Calculations on a Si atom (bonded to H and 3 N) of intact adsorbed SiH(NMe2)3 on amorphous Al2O3 with 7.2 F per nm² (coverage 0.90 per nm²) with r2SCAN ΔSCF on r2SCAN+rVV10 geometries (remark: its lab check passed, but had no case like this; one small patch, and a learned potential made the glass; the surface is metastable, as it has a lower form) yield a Si 2p3/2 BE (vs. E_vac of the adsorbate-free surface, one-point calibration to experiment) of 107.67 eV.